First-principles data

crystal & symmetry & case & method & remark & result \\
\hline
GaB$_{2}$P$_{3}$ & P3m1 & at 16 GPa & r²SCAN & - & lowest zone-centre optic mode frequency (negative when imaginary) 101.4 1/cm \\
Ba$_{4}$N$_{2}$ClI & R-3m & - & PBEsol & doubtful & orientationally averaged electronic relative permittivity ε$_{r}$,∞ 5.752; polarization-averaged long-wavelength refractive index 2.398 \\